Simulation summary

Li₂HfMoO₆ (space group R3) was studied in r²SCANh, where its enthalpy of formation equals -2.67 eV/atom.